DFT results

| formula | space group | case | theory | remark | result | experiment |
|---|---|---|---|---|---|---|
| NaBiO2 | P21/m | (001) surface, 12.9 Å film | DFT (PBE) | doubtful: the cells may differ in a second way, such as a distortion that only some of them made, so their differences needn't come from the stated change | γ$_{surf}$ -0.49 J/m^2 | - |
| NaLiAl2Se4 | C2221 | neutral F interstitial, 32-atom cell | WC | doubtful | cell spin magnetic moment 0.000 μ_B; largest local spin magnetic moment μ$_{spin}$ 0.000 μ_B | - |
| CdZn$_{5}$S$_{3}$Se$_{3}$ | P3m1, #156 | $\mathrm{Ga_{Zn}}$ center (site 5 of 5), 20% Ga-doped | WC | - | theoretical highest occupied to lowest unoccupied eigenvalue gap 0.000 eV | - |
| CoAs | Pnma, #62 | (010) surface plane, 6.9 Å thin film | DFT (r2SCAN) | - | E$_{vac}$ − E$_{F}$ 5.00 eV | - |
| PbCdSSe | R3m, #160 | (11-20) surface plane, 8.5 Å thin film | DFT (PBE) | - | ionisation energy 5.29 eV | - |
| chalcopyrite CdGeAs$_{2}$ | I-42d, #122 | (110) surface plane, 12.6 Å thin film | DFT (LDA) | - | theoretical bandgap energy 0.62 eV | bulk CdGeAs2 (I-42d): band gap 0.53 eV |
| WSSe | P-3m1 | sheet, 1 layer | HSE06@PBE | doubtful | electron affinity (EA) 3.73 eV | - |
| TaNBr | P3m1, #156 | - | PBE+D3(BJ) | - | formation enthalpy -0.51 eV atom⁻¹ | - |
| sinoite (Si$_{2}$N$_{2}$O) | - | $\mathrm{Ga_{Si}}$ center, 1/12 substitution | DFT (PBE) | - | substitutional energy 4.09 eV | - |
| K3Mn2Cl7 | I4/mmm | neutral Cl vacancy (site 3 of 3), 24-atom cell | DFT (PBE) | - | cell spin magnetic moment 19 μ_B; largest local spin magnetic moment μ$_{spin}$ 4.093 μ_B | - |
| wurtzite MgO | - | $\mathrm{Ga_{Mg}}$ center, 1/18 substitution | DFT (PBEsol) | - | lattice parameter along the a axis 3.296 Å; length of lattice vector c 5.089 Å; average bond length at the dopant site (4 nearest neighbors) 1.911 Å; change in average atomic volume 1.178 % | - |
| InGa$_{2}$As$_{3}$ | R3, #146 | $\mathrm{Ti_{In}}$ center (site 2 of 2), 1/4 substitution | HSE03 | - | theoretical highest occupied to lowest unoccupied eigenvalue gap 0.284 eV; cell spin magnetic moment 0.999 μ_B; largest local spin magnetic moment μ$_{spin}$ 0.882 μ_B | - |
| AlB$_{2}$N$_{2}$P | Imm2, #44 | (100) surface plane, 3.8 Å thin film | PBE+D3 | doubtful: it includes the strain energy of another functional's geometry | γ$_{surf}$ 2.28 J/m^2 | - |
| CoNi$_{3}$ | P6$_{3}$/mmc, #194 | - | DFT (LDA) | - | DOS within ~0.2 eV of E$_{F}$ 1.561 states/eV per atom; spin polarization near the Fermi level -77.13 %; largest local spin magnetic moment μ$_{spin}$ 1.673 μ_B | CoNi3 (Fm-3m): ordered moment 1.9 μB (for Co, neutron diffraction) |
| ordered ZrTe$_{1.5}$Se$_{0.5}$ | - | sheet | DFT (PBEsol) | - | E$_{vac}$ − E$_{F}$ 4.93 eV | - |
| La$_{2}$ScAlO$_{6}$ | Cm, #8 | - | DFT (PBEsol) | - | ε$_{s}$ 12.8 | - |